Cr2F2OSe2Sr2 (#139), under 12 GPa; DFT-r2SCAN (remark: without LO-TO splitting); highest phonon wavenumber at q = 0 (without LO–TO splitting) 527 cm^-1
BaPdTe (#216); LAK; effective mass of electrons 0.14 m_e
Ga2GeSnSr3 (#44); DFT-r2SCAN (remark: without LO-TO splitting); highest phonon wavenumber at q = 0 (without LO–TO splitting) 252 cm^-1
La2Rh (Fm-3m); PBEsol+DMFT; largest long-lived d-shell local moment in the paramagnetic state 0.032 Bohr magnetons; largest instantaneous d-shell magnetic moment 1.202 Bohr magnetons; quasiparticle mass enhancement 1.011
AlAs2Ga5P4 (#156), uniaxial [11-20] strain of +2%, laterally clamped; PET-OMat-S (machine-learned potential); lowest optical phonon frequency at Γ (imaginary shown as negative) 40.43 cm^-1
AlAs3Bi3In5 (#156), uniaxial [11-20] strain of -3%, laterally clamped; DFT-r2SCAN; lowest optical phonon frequency at Γ (imaginary shown as negative) 18.07 cm^-1
Co2CuNb (#123), in the unit cell of NbRh2Cu; DFT-r2SCAN (remark: without LO-TO splitting); highest phonon wavenumber at q = 0 (without LO–TO splitting) 188 cm^-1
GaZn5 (#164); DFT-HSE06; density of states within about 0.2 eV of the Fermi energy 0.248 states/eV per atom
HfMoRhTa (#99), in the unit cell of TaNbMoRh; optB88-vdW; theoretical bandgap energy 0.00 eV
Ag2In2SSe3 (#6), ε_[010] = -1%, uniaxial; PET-OMat-S (machine-learned potential) (remark: without LO-TO splitting); highest phonon wavenumber at q = 0 (without LO–TO splitting) 317 cm^-1
CdPb3Te4 (#47), under biaxial strain of +2% in the (001) plane; DFT-PBEsol; strain energy per atom 6.860 meV atom⁻¹; average in-plane stress (tensile positive) 1.669 GPa
CdHgTe7Zn5 (#160); DFT-PBEsol; lowest optical phonon frequency at Γ (imaginary shown as negative) 17.76 cm^-1